TaVP2O10 in #99, 2 GPa / HSE06 / cell volume per atom 11.5 Å^3/atom
Pt4CoAl5 in #123, shear strain of +4.5% between the [001] and [100] directions / PET-OMat-S (machine-learned potential) / ΔE vs. the undeformed cell 7.116 meV per atom / shear stress 3.574 GPa
Ni2HfSi in #51 / PBEsol / cell volume per atom 13.2 Å^3/atom
manganese ditelluride in #64, +1.6% (001) biaxial strain / HSE06 / net spin moment 1.05 μB/atom